Computed values

H1 Li3 Mn1 O8 P2 [P21, monoclinic] by r²SCAN+U => paramagnetic Curie temperature θp -2.0 K
alluaudite NaFe3(PO4)3 by r²SCAN+U => electron effective mass along [010] 9.2 m_0, electron effective mass along c 33 m_0
AcRhSbO [P4/nmm] by r2SCAN => wavelength of the reflectance dip 450 nm, dip reflectivity R_dip 29 %
La3 Mg1 N3 [P4/mmm, tetragonal] by r2SCAN => imaginary part of the interband dielectric function at 0.5 eV 15, imaginary part of the interband dielectric function at 0.75 eV 8.5, imaginary part of the interband dielectric function at 1 eV 6.1, imaginary part of the interband dielectric function at 1.25 eV 6.8, imaginary part of the interband dielectric function at 1.5 eV 5.6, imaginary part of the interband dielectric function at 2 eV 5.6
RbPH [P1] by r²SCAN+rVV10 => heat of formation -0.40 eV/atom
Cu2 In1 O4 Sc1 [P-3m1, trigonal] by r2SCAN => main component Vzz of the EFG tensor at Cu -8.55 ×10²¹ V/m², ηQ(Cu) 0.00, modulus of the copper nuclear quadrupole coupling e²Qq/h 45.5 MHz, max. NQR freq. (Cu) 22.8 MHz, main component Vzz of the EFG tensor at Sc 4.24 ×10²¹ V/m², ηQ(Sc) 0.00
Ca1 O5 Te1 Zn1 [C2/c, monoclinic] by r²SCAN shifted to the HSE06 gap => photon energy at which the direct absorption coefficient reaches 1 μm⁻¹ 4.15 eV, computed absorption onset energy minus bandgap 0.33 eV, photon energy at which the direct absorption coefficient reaches 10 μm⁻¹ 4.96 eV, direct contribution to the absorption coefficient at 589 nm 0.00 per μm, theoretical maximum power conversion efficiency of a 0.5 μm thick solar cell from direct absorption 0.0 %
Cu1 Pd4 Zn5 [P4/mmm, tetragonal] by r2SCAN => main component Vzz of the EFG tensor at Cu 0.70 ×10²¹ V/m², ηQ(Cu) 0.00, modulus of the copper nuclear quadrupole coupling e²Qq/h 3.74 MHz, max. NQR freq. (Cu) 1.87 MHz
Ga2 Pt1 Ru1 [P4/mmm, tetragonal] by r2SCAN => imaginary part of the interband dielectric function at 0.5 eV 21, imaginary part of the interband dielectric function at 0.75 eV 14, imaginary part of the interband dielectric function at 1 eV 19, imaginary part of the interband dielectric function at 1.25 eV 19, imaginary part of the interband dielectric function at 1.5 eV 20, imaginary part of the interband dielectric function at 2 eV 16
Br6 I2 Np1 Rb1 [P-1, triclinic] by r²SCAN+rVV10 => hole effective mass at 17° from [1−11] 7.6 m_0, mh* (14° from a) 9.6 m_0, hole effective mass at 25° from [011] 36 m_0
Cu1 Ga2 Pt1 Y1 [P4/nmm, tetragonal] by r2SCAN => Y 4d PDOS at EF (states/eV/Y atom) 0.91, Pt 5d PDOS at EF (states/eV/Pt atom) 0.32, Cu 3d PDOS at EF (states/eV/Cu atom) 0.13, Ga 4s PDOS at EF (states/eV/Ga atom) 0.045, Ga 4p PDOS at EF (states/eV/Ga atom) 0.57
NaSr2GaP3 [C2/m] by r2SCAN => hole mass along the b-axis 0.27 m_0, hole effective mass along the a axis 0.51 m_0, hole effective mass perpendicular to the ab plane 48 m_0
Rb3Ac3ZrO8 [R-3m] by r2SCAN => electron effective mass m* 0.58 m_0
Ga4 Ir3 La2 Ru1 [P-4m2, tetragonal] by r2SCAN => intensity reflection coefficient at 450 nm 55 %, intensity reflection coefficient at 550 nm 57 %, intensity reflection coefficient at 633 nm 57 %, intensity reflection coefficient at 650 nm 58 %
C13H18N2O4 [Cc, monoclinic] by r²SCAN+rVV10 => average C Bader charge 0.23 e, average H Bader charge 0.27 e, average O Bader charge -1.29 e, average N Bader charge -1.37 e
Ba3 Ca3 Cr2 N8 [P212121, orthorhombic] by r2SCAN => average Ba Bader charge 1.41 e, average Ca Bader charge 1.49 e, average Cr Bader charge 1.74 e, average N Bader charge -1.52 e